{"compound": "gas-phase reaction PCl2(OtBu) → PCl2 + OtBu", "method": "a collision-limit estimate on CCSD(T)//PBE0-D3(BJ)", "remark": "not checked against measurements", "upper-bound log10 k(p→∞) at 200 °C, with k in s⁻¹": -20.2, "upper-bound log10 k(p→∞) at 300 °C, with k in s⁻¹": -13.3, "upper-bound log10 k(p→∞) at 400 °C, with k in s⁻¹": -8.4}